We ran r2SCAN on MgHf2Zn3 (P4/mmm) and found that its C_abs/V of a small sphere in water (400–700 nm) is 15 μm²/μm³ and its C_abs/V of a small sphere in water (700–1350 nm) is 5.9 μm²/μm³. When intermetallic La5Zn4Sn (P4/mmm, no. 123) is calculated with r2SCAN, the magnetic moment per atom is 0.0 μB per atom.